| Compound | Case | Method | Remark | ΔE_B(Ga 1s, initial state) with respect to the pristine-film Ga average [eV] | Initial-state Ga 1s core-level shift (CLS) from the same atom's binding energy in the pristine structure [eV] |
|---|---|---|---|---|---|
| low-density non-crystalline InGaZnO4 (mass density 5.24 g/cm³) | Ga atom (neighbours O at 1.82, 1.87, 1.88 and 1.89 Å; nearest metal Zn at 3.10 Å; 2.37 Å from the defect) at interstitial H (charge +1; as a hydroxyl; nearest metals Ga at 2.4 Å, Zn at 2.5 Å, Ga at 2.7 Å, Ga at 3.4 Å and Zn at 3.5 Å) | DFT (r2SCAN) | not checked against measurements; a learned potential made the glass; without the cell's charged background, about 0.2 eV higher per unit of positive charge; with the core hole its sign may differ | 0.20 | 0.24 |